First-principles data

Ti-Ir-Rh-In compound TiIrRhIn (I-4m2, tetragonal), (001)-plane biaxial strain: +1% by optB88-vdW -> lowest optical phonon at the zone centre (negative if imaginary) 125.3 cm⁻¹
ordered Mg0.5Cd0.5S (P3m1, trigonal) by DFT-r2SCAN -> lowest optical phonon at the zone centre (negative if imaginary) 64.42 cm⁻¹
ordered Ta0.2Nb0.8 (R-3m, rhombohedral) by DFT-PBEsol -> lowest optical phonon at the zone centre (negative if imaginary) 121.6 cm⁻¹
ordered Sn0.125Ge0.125Si0.75 (Pm, monoclinic) by GFN1-xTB (tight binding) -> lowest optical phonon at the zone centre (negative if imaginary) 40.00 cm⁻¹
copper vanadium oxide (CuVO3) (Cmcm, orthorhombic) by PET-OMat-S (machine-learned potential) -> lowest optical phonon at the zone centre (negative if imaginary) -488.3 cm⁻¹
MgBe5S2Te4 (P3m1), -3% uniaxial strain along [0001] by DFT-PBEsol -> lowest optical phonon at the zone centre (negative if imaginary) 23.36 cm⁻¹
Ta5V (P4/mmm), +1.5% uniaxial strain along [110] by PET-OMat-S (machine-learned potential) -> lowest optical phonon at the zone centre (negative if imaginary) 45.43 cm⁻¹
strontium magnesium sulfide (Sr5MgS6) (C2/m, monoclinic), +2.4% [010] uniaxial strain, lateral dimensions fixed by DFT-r2SCAN -> lowest optical phonon at the zone centre (negative if imaginary) 52.14 cm⁻¹
Mo-Ru-Ni compound Mo2RuNi (Pmmm, orthorhombic) by DFT-PBEsol -> lowest optical phonon at the zone centre (negative if imaginary) 107.1 cm⁻¹, electron-phonon coupling constant λ 0.651, electrons' mean free path at 300 K 5.097 nm
CsRbScInO4 (P2/m, monoclinic), with the lattice vectors of CsRbTlInO4 by DFT-r2SCAN -> lowest optical phonon at the zone centre (negative if imaginary) 35.10 cm⁻¹, mean electronic relative permittivity 4.000, long-wavelength refractive index (mean over directions) 2.000
WTiSiGe3 (Cm, monoclinic) by DFT-PBEsol -> lowest optical phonon at the zone centre (negative if imaginary) 143.1 cm⁻¹, electron-phonon coupling constant λ 0.257, electrons' mean free path at 300 K 11.52 nm
In4GaPAs4 (Imm2, orthorhombic), -2.4% uniaxial strain parallel to [010] by DFT-r2SCAN -> lowest optical phonon at the zone centre (negative if imaginary) 44.60 cm⁻¹
ZrSi3CGe3 (R3m, rhombohedral) by MACE-MPA-0 (machine-learned potential) -> lowest optical phonon at the zone centre (negative if imaginary) 33.38 cm⁻¹
LiHSe (lithium hydrogen selenide) (Ama2, orthorhombic) by optPBE-vdW -> lowest optical phonon at the zone centre (negative if imaginary) 80.34 cm⁻¹
Cd8S6SeTe (R3m, rhombohedral) by DFT-PBEsol -> lowest optical phonon at the zone centre (negative if imaginary) 16.90 cm⁻¹, mean lattice thermal conductivity at 300 K 4.218 W/(m K), lattice thermal conductivity across the c axis at 300 K 4.595 W/(m K), lattice thermal conductivity along the c axis at 300 K 3.465 W/(m K), mean lattice thermal conductivity at 300 K with a single isotope of each element 4.330 W/(m K)
Pd-Ni compound Pd4Ni (I4/mmm, tetragonal), +1% uniaxial strain parallel to [110] by DFT-PBEsol -> lowest optical phonon at the zone centre (negative if imaginary) 91.94 cm⁻¹
Zr-Ag compound Zr2Ag3 (P4/nmm, tetragonal), (100)-plane biaxial strain: -2% by PET-MAD-S 1.6 (machine-learned potential) -> lowest optical phonon at the zone centre (negative if imaginary) 48.71 cm⁻¹
half-Heusler NbIrGe (F-43m, cubic) by DFT-r2SCAN -> lowest optical phonon at the zone centre (negative if imaginary) 200.0 cm⁻¹, mean lattice thermal conductivity at 300 K 31.83 W/(m K), mean lattice thermal conductivity at 300 K with a single isotope of each element 33.52 W/(m K)
FrKI2 (R-3m), -3% biaxial strain in the (0001) plane by DFT-r2SCAN -> lowest optical phonon at the zone centre (negative if imaginary) 45.86 cm⁻¹, mean electronic relative permittivity 2.789, long-wavelength refractive index (mean over directions) 1.670, birefringence (extraordinary less ordinary index) 0.026
Ba-Ga compound BaGa (R-3m, rhombohedral) by DFT-r2SCAN -> lowest optical phonon at the zone centre (negative if imaginary) 38.52 cm⁻¹
yttrium indium carbide (Y2InC) (R-3m, rhombohedral) by SevenNet-l3i5 (machine-learned potential) -> lowest optical phonon at the zone centre (negative if imaginary) 77.68 cm⁻¹
Heusler ScCu2In (Fm-3m, cubic), (001)-plane biaxial strain: +2% by DFT-PBEsol -> lowest optical phonon at the zone centre (negative if imaginary) 110.2 cm⁻¹
ordered CdS0.5Te0.5 (R3m, rhombohedral) by DFT-HSE06 -> lowest optical phonon at the zone centre (negative if imaginary) 25.52 cm⁻¹
Pd-In compound Pd3In (Pm-3m, cubic) by DFT (LDA) -> lowest optical phonon at the zone centre (negative if imaginary) 128.6 cm⁻¹
Ca-Mg-Pd compound Ca2MgPd2 (Immm, orthorhombic) by DFT-PBEsol -> lowest optical phonon at the zone centre (negative if imaginary) 95.53 cm⁻¹
ordered InP0.875As0.125 (F-43m, cubic) by DFT-PBEsol -> lowest optical phonon at the zone centre (negative if imaginary) 47.78 cm⁻¹
Ta3Nb3As3Sb2P (C2, monoclinic), (001)-plane biaxial strain: -2.25% by PET-MAD-S 1.6+D3(BJ) (machine-learned potential) -> lowest optical phonon at the zone centre (negative if imaginary) 84.74 cm⁻¹
indium aluminum gallium nitride (In4AlGaN6) (Pm, monoclinic), +1% uniaxial strain parallel to [100] by PET-OMat-S (machine-learned potential) -> lowest optical phonon at the zone centre (negative if imaginary) 80.43 cm⁻¹
Pt2ZrS4Te2 (P3m1, trigonal) by r2SCAN+rVV10 -> lowest optical phonon at the zone centre (negative if imaginary) 24.51 cm⁻¹
K2Te (Fm-3m) by DFT-r2SCAN -> lowest optical phonon at the zone centre (negative if imaginary) 107.1 cm⁻¹
Mo3SnS7Te (P3m1) by HSE06+D3(BJ) -> lowest optical phonon at the zone centre (negative if imaginary) 18.24 cm⁻¹
La-Zr-Al compound LaZr5Al4 (P4/mmm, tetragonal) by DFT-PBEsol -> lowest optical phonon at the zone centre (negative if imaginary) 44.03 cm⁻¹